Computed values

compound & space group & system & method & remark & result \\
\hline
monoclinic SbSe$_{2}$ & C2/m & - & HSE06+D3 & - & lattice constant a 16.21 Å; lattice constant b 4.047 Å; lattice constant c 12.32 Å; density 5.638 g/cm³; mean distance to the nearest neighbour 2.504 Å; β of the conventional cell 125.4 ° \\
WSTe & F-43m & As substituting for S, 1 in 16 & r2SCAN & doubtful: the cells may differ in a second way, such as a distortion that only some of them made, so their differences needn't come from the stated change & lattice constant a 10.30 Å; change in volume per atom 0.430 % \\
α-Ge & - & Li$_{Ge}$, 1.85% Li doping & r2SCAN & - & lattice constant a 5.679 Å; mean distance from the doped site to its 4 nearest neighbours 2.451 Å; change in volume per atom 0.193 % \\
orthorhombic Zn$_{3}$Cd$_{2}$O$_{5}$ & Imm2 & Ga$_{Cd}$, 1 in every 6 substituted & r2SCAN & - & lattice constant a 3.338 Å; lattice constant b 16.76 Å; lattice constant c 4.706 Å; mean distance from the doped site to its 4 nearest neighbours 1.883 Å; change in volume per atom -1.691 % \\
tetragonal AlPd$_{7}$Ge$_{2}$ & I4/mmm & Cu$_{Ge}$, 1 in every 6 substituted & r2SCAN & - & lattice constant a 4.007 Å; lattice constant c 19.34 Å; mean distance from the doped site to its 8 nearest neighbours 2.521 Å; change in volume per atom -0.473 % \\
tetragonal InAg$_{2}$Y$_{5}$ & I4/mcm & - & r2SCAN & - & lattice constant a 8.037 Å; lattice constant c 13.50 Å \\
monoclinic Ta$_{2}$PdS$_{4}$Se$_{2}$ & C2/m & - & r2SCAN+D3(BJ) & - & lattice constant a 12.15 Å; lattice constant b 3.303 Å; lattice constant c 9.982 Å; density 6.882 g/cm³; mean distance to the nearest neighbour 2.424 Å; β of the conventional cell 114.7 ° \\
ScAl5N6 & P3m1 & - & HSE06 & - & lattice constant a 3.163 Å; lattice constant c 15.23 Å \\